Computed values

compound & case & method & remark & energy of the heaped or upright form less the flat-lying form [eV] \\
\hline
2-atom zinc nucleus on the clean RuO$_{2}$(110) surface & unreacted with the surface & r2SCAN+rVV10 & this method missed its lab check; the slab's magnetism may be an artefact & 1.80 \\
cluster of 4 platinum atoms on the tungsten (110) surface with half a monolayer of oxygen ordered (2×1) in threefold hollow sites & unreacted with the surface & GGA-PBEsol & the same calculation in r2SCAN+rVV10 missed its lab check; a larger cell may hold a lower, longer shape; rests on an intact structure that is metastable against reacting with the surface & -0.42 \\
Fe_3 on F-terminated TiN(111), F filling every site of the next N layer & unreacted with the surface & r2SCAN+rVV10 & this method missed its lab check; rests on an intact structure that is metastable against reacting with the surface; an idealized termination & 0.12 \\